| Crystal | Symmetry | Functional | Remark | Energy of mixing from BaAl2O4 and BaGa2O4 in the C2 structure [meV/atom] |
|---|---|---|---|---|
| GaAlBaO$_4$ | P1, triclinic | HSE06 | doubtful: the cell and its end members may not have kept one structure | 4.596 |